Simulation summary

## FeRh2 (P-3m1)
r2SCAN results
energy width ΔE of the hyperbolic window: 0.00 eV
avg. Im ε_inter for λ from 800 to 2500 nm: 72

## NiRh4Ge2 (R-3m, No. 166)
r2SCAN results
energy width ΔE of the hyperbolic window: 0.00 eV
avg. Im ε_inter for λ from 800 to 2500 nm: 42

## Y4RuGe8 (Pmm2, No. 25)
r2SCAN results
energy width ΔE of the hyperbolic window: 0.00 eV
avg. Im ε_inter for λ from 800 to 2500 nm: 38

## Ba3Mn2ScO9 (P-3m1, No. 164)
r²SCAN+U results
energy width ΔE of the hyperbolic window: 0.00 eV
avg. Im ε_inter for λ from 800 to 2500 nm: 1.4

## YAgAl3 (I4mm)
r2SCAN results
energy width ΔE of the hyperbolic window: 0.13 eV
avg. Im ε_inter for λ from 800 to 2500 nm: 37

## Ni3Cu2Zn4 (C2/m)
r2SCAN results
energy width ΔE of the hyperbolic window: 0.00 eV
avg. Im ε_inter for λ from 800 to 2500 nm: 33

## Fe7Ga (I4/mmm, No. 139)
r2SCAN results
energy width ΔE of the hyperbolic window: 0.00 eV
avg. Im ε_inter for λ from 800 to 2500 nm: 44

## Ni2PtSn (P4/mmm, No. 123)
r2SCAN results
energy width ΔE of the hyperbolic window: 0.00 eV
avg. Im ε_inter for λ from 800 to 2500 nm: 53

## YAuIn3 (I4mm, No. 107)
r2SCAN results
energy width ΔE of the hyperbolic window: 0.02 eV
avg. Im ε_inter for λ from 800 to 2500 nm: 40

## Sc5PtGa4 (P4/mmm, No. 123)
r2SCAN results
energy width ΔE of the hyperbolic window: 0.00 eV
avg. Im ε_inter for λ from 800 to 2500 nm: 37

## TaNb3W2Mo6 (Immm, No. 71)
r2SCAN results
energy width ΔE of the hyperbolic window: 0.00 eV
avg. Im ε_inter for λ from 800 to 2500 nm: 39

## Sc6Rh5Au (Cmmm, No. 65)
r2SCAN results
energy width ΔE of the hyperbolic window: 0.00 eV
avg. Im ε_inter for λ from 800 to 2500 nm: 31

## ZrNb3V8 (P3m1)
r2SCAN results
energy width ΔE of the hyperbolic window: 0.00 eV
avg. Im ε_inter for λ from 800 to 2500 nm: 55

## Pd4AuIn3 (P4/mmm, No. 123)
r2SCAN results
energy width ΔE of the hyperbolic window: 0.00 eV
avg. Im ε_inter for λ from 800 to 2500 nm: 19

## Mg8NiPt2 (Immm, No. 71)
r2SCAN results
energy width ΔE of the hyperbolic window: 0.00 eV
avg. Im ε_inter for λ from 800 to 2500 nm: 44

## KNa6Au4 (P-6m2, No. 187)
r2SCAN results
energy width ΔE of the hyperbolic window: 0.00 eV
avg. Im ε_inter for λ from 800 to 2500 nm: 21

## Ca2Pt4SnSb3 (P-4m2, No. 115)
r2SCAN results
energy width ΔE of the hyperbolic window: 0.00 eV
avg. Im ε_inter for λ from 800 to 2500 nm: 25

## Li8CdTl3 (Cm, No. 8)
r2SCAN results
energy width ΔE of the hyperbolic window: 0.00 eV
avg. Im ε_inter for λ from 800 to 2500 nm: 26

## LaY3Al8 (R3m, No. 160)
r2SCAN results
energy width ΔE of the hyperbolic window: 0.00 eV
avg. Im ε_inter for λ from 800 to 2500 nm: 38

## Y2Al3 (Cmce)
r2SCAN results
energy width ΔE of the hyperbolic window: 0.00 eV
avg. Im ε_inter for λ from 800 to 2500 nm: 31

## Y6As2Te3Se (C2/m, No. 12)
r²SCAN+rVV10 results
energy width ΔE of the hyperbolic window: 0.47 eV
avg. Im ε_inter for λ from 800 to 2500 nm: 11

## La3PdAg3 (Imm2)
r2SCAN results
energy width ΔE of the hyperbolic window: 0.00 eV
avg. Im ε_inter for λ from 800 to 2500 nm: 38

## TbRh2Ge2 (I4/mmm, No. 139)
r2SCAN results
energy width ΔE of the hyperbolic window: 0.00 eV
avg. Im ε_inter for λ from 800 to 2500 nm: 31

## Cu4Zn2Ga3 (C2/m, No. 12)
r2SCAN results
energy width ΔE of the hyperbolic window: 0.00 eV
avg. Im ε_inter for λ from 800 to 2500 nm: 40